Simulation summary

DFT (r2SCAN) gives LiYW₂O₈ [P2/c] a slope of Eg versus pressure of -0.9 meV/GPa, a calculated volume deformation potential of the band gap aV of 0.08 eV, a calculated direct band gap deformation potential ∂Eg,dir/∂ln V of -0.13 eV and a bulk modulus under hydrostatic loading of 83.2 GPa. r2SCAN+U+rVV10 predicts that CrSn₂F₆ [P1̄] has an elastic modulus c11 of 39.1 GPa, an elastic modulus c12 of 16.0 GPa, an elastic modulus c13 of 17.6 GPa, an elastic modulus c22 of 51.9 GPa, an elastic modulus c23 of 11.7 GPa and an elastic modulus c33 of 36.9 GPa. r2SCAN+U+rVV10 gives Cs2RbVCl6 [Fm-3m] a net magnetic moment μ of 0.2 μ_B/atom. DFT (r2SCAN) gives CaSc₂S₄ [Cmcm] a splitting of the top two valence bands of 0.06 eV. DFT (r2SCAN) gives ScZrGe₄ [Amm2] an atomic volume of 18 A^3/atom. r2SCAN+rVV10 predicts that C₄H₃KN₂O₄ [C2/c] has an electron effective mass at 37° from the c axis of 2.2 m_e, an effective mass of conduction electrons along a direction inclined 37° to the reciprocal lattice vector a* of 12 m_e and a b-axis electron effective mass of 46 m_e. DFT (r2SCAN) gives ScFe₂GaC [Cmcm] a mean atoms-in-molecules (AIM) basin volume for Sc of 10.4 Å3, a mean atoms-in-molecules (AIM) basin volume for Fe of 12.8 Å3, a mean atoms-in-molecules (AIM) basin volume for Ga of 15.9 Å3 and a mean atoms-in-molecules (AIM) basin volume for C of 13.7 Å3. r2SCAN+rVV10 predicts that CuZn₂SbSe₄ [I4̄2m] has a NN Cu–Se separation of 2.40 angstrom, a NN Zn–Se separation of 2.47 angstrom and a NN Sb–Se separation of 2.77 angstrom.